First-principles data

Task: estimate the r2SCAN result for Lu₂CrAlO₆ in #123 (remark: not the ground state).
Answer: heat of formation -3.1 eV per atom

Task: estimate the r2SCAN result for Cs₂NaAgF₆ in #225.
Answer: heat of formation -2.3 eV per atom

Task: estimate the PBE+U result for K₅VO₅ in #15.
Answer: heat of formation -1.9 eV per atom

Task: estimate the MACE-MPA-0 (machine-learned potential) result for YTaNi2Sn2 in R3m.
Answer: heat of formation -0.4 eV per atom

Task: estimate the SevenNet-0 (machine-learned potential) result for PtMoSe₃Te in #6 (remark: doubtful: it includes the strain energy of another functional's geometry).
Answer: heat of formation -0.4 eV per atom

Task: estimate the TM result for Mo4Cr3WMn4In4 in P-43m (remark: doubtful: it includes the strain energy of another functional's geometry).
Answer: heat of formation 0.3 eV per atom

Q: What does PET-OMat-S (machine-learned potential) give for Mn₄Co₃Ni in #123?
A: The heat of formation is -0.1 eV per atom.

Q: What does HSE06 give for NbIr₂ in #63 (remark: doubtful: it includes the strain energy of another functional's geometry)?
A: The heat of formation is -0.6 eV per atom.

Q: What does PBEsol give for CdHgZn₂Te₂Se₂ in #1?
A: The heat of formation is -0.4 eV per atom.

Q: What does PBEsol give for La₃Fe₂Sn₇ in #65?
A: The heat of formation is -0.6 eV per atom.

Task: estimate the r2SCAN result for BaLuFe₂O₅ in #123 (remark: doubtful).
Answer: heat of formation -2.5 eV per atom

Q: What does r2SCAN give for tungsten trisulfide in #113 (remark: doubtful: it includes the strain energy of another functional's geometry)?
A: The heat of formation is -0.1 eV per atom.